Q: What does PET-OMat-S (machine-learned potential) give for HfTi3NbN5 [I4mm, #107]?
A: The lowest Γ-point phonon frequency excluding acoustic modes (imaginary reported as negative) is 92.15 cm⁻¹.

Task: estimate the DFT (PBE) result for LiBGeO4 [I-4] (remark: doubtful).
Answer: directional harmonic mean hole mass ⟨1/mh*⟩⁻¹ 4.108 mₑ

Task: estimate the DFT (PBEsol) result for Al4PAs3 [Pc].
Answer: enthalpy of formation -0.47 eV per atom

Q: What does rev-vdW-DF2 give for ScGe2SbTe5 [P3m1, #156]?
A: The volume is 29.2 Å^3/atom.

Q: What does r2SCAN meta-GGA give for HfTa2Nb2C5 [R-3m, #166]?
A: The calculated band gap is 0.00 eV.

Q: What does PET-OMat-S (machine-learned potential) give for Ba2TiTaO6 [P4/mmm, #123]?
A: The elastic modulus C44 is 94.43 GPa, the ν (Hill average) is 0.246, the speed of sound (longitudinal, polycrystalline) is 6.282 km s⁻¹, the S-wave velocity of the polycrystalline material is 3.646 km s⁻¹ and the Debye temperature (elastic) is 503.3 K.

Q: What does DFT (PBE) give for LaSi2NbO8 [I-4m2, #119] (biaxially strained by +2.4% in the (100) plane) (remark: doubtful: the k-points may have missed a band edge, or a crossing of bands)?
A: The me* is 2.63 mₑ.

Q: What does SevenNet-l3i5 (machine-learned potential) give for CoNi4Si10 [I4/mmm] (-3% uniaxial strain along [100], other dimensions held)?
A: The elastic strain energy is 7.869 meV atom⁻¹ and the tension-positive uniaxial stress is -6.558 GPa.

Task: estimate the DFT (PBEsol) result for RuRhCo2 [P4/mmm, #123].
Answer: enthalpy of formation 0.15 eV per atom

Task: estimate the DFT (PBEsol) result for ordered Hf0.5Zr0.5O2 [I4_1/a, #88].
Answer: calculated band gap 4.30 eV

Q: What does DFT-LDA give for BAlP2 [P-4m2, #115]?
A: The elastic modulus C33 is 241.5 GPa and the elastic modulus C44 is 90.72 GPa.

Task: estimate the DFT (PBEsol) result for YSc2InN4 [P2/m, #10] (biaxially strained by +2.25% in the (001) plane).
Answer: elastic strain energy 15.01 meV atom⁻¹ and avg. in-plane stress (+ = tension) 8.828 GPa

Q: What does DFT (PBE) give for W2MoGeSi5 [Cm, #8] (+3% [001] uniaxial strain)?
A: The electronic density of states near the Fermi level (within about 0.2 eV) is 0.129 states/eV per atom, the elastic strain energy is 12.66 meV atom⁻¹ and the tension-positive uniaxial stress is 9.685 GPa.

Q: What does SCAN give for an isolated sheet of TiSn2S3Se3 (remark: doubtful)?
A: The EA is 6.05 eV.

Task: estimate the MACE-MPA-0 (machine-learned potential) result for MgZn2Se3 [P3m1, #156].
Answer: bulk elastic modulus 53 GPa

Q: What does PET-OMat-S (machine-learned potential) give for W2Cu [Fm-3m, #225] (remark: without LO-TO splitting)?
A: The maximum zone-center phonon frequency (no LO-TO splitting) is 236 cm⁻¹.

Q: What does SevenNet-0 (machine-learned potential) give for rhodochrosite (MnCO3) (+1.5% shear, axes [0001] and [11-20]) (remark: not the ground state)?
A: The elastic strain energy is 0.227 meV atom⁻¹ and the τ is 0.450 GPa.

Q: What does r2SCAN meta-GGA give for In3Ni2 [P-3m1]?
A: The calculated band gap is 0.00 eV.

Task: estimate the PBE0 result for MgAl2S2Se2 [I4_1md, #109].
Answer: calculated Eg (direct) 3.345 eV

Q: What does MACE-MPA-0 (machine-learned potential) give for ScY2AlO6 [R3, #146]?
A: The enthalpy of formation is -3.47 eV per atom.

Q: What does r2SCAN meta-GGA give for ScGaAl2P4 [P4/mmm]?
A: The enthalpy of formation is -0.55 eV per atom.

Q: What does DFT (PBEsol) give for Cd3SeTe2 [Imm2] (+3.6% shear strain between [010] and [100])?
A: The calculated Eg (direct) is 0.464 eV.

Q: What does r2SCAN meta-GGA give for W3Cu [Cmmm, #65] (at 4.5 gigapascals)?
A: The lattice parameter a is 3.212 angstrom, the cell parameter along the b axis is 4.289 angstrom, the lattice constant c is 8.564 angstrom, the crystal density is 17.31 g cm⁻³, the mean nearest-neighbor separation is 2.621 angstrom and the ⟨dNN⟩ (Cu site, 14-fold coordination) is 2.815 angstrom.

Task: estimate the DFT-LDA result for Mn2Fe5NiB4 [Pm, #6].
Answer: electronic density of states near the Fermi level (within about 0.4 eV) 1.041 states/eV per atom, spin polarization near the Fermi level -1.31 % and highest spin magnetic moment among all atomic sites 1.324 μB